MoPtNi2 (I4/mmm) was studied in RPA@r2SCAN, where its relative energy E_rel (reference: I-4m2 structure) equals 56.09 meV/atom.
Within GGA-PBEsol, ZrSnO4 (C2/c, No. 15) is found to have a relative energy E_rel (reference: I-4m2 structure) of -23.78 meV/atom.
TiGeO4 (Cmmm, No. 65) was studied in LDA+U, where its relative energy E_rel (reference: I-4m2 structure) equals -77.59 meV/atom.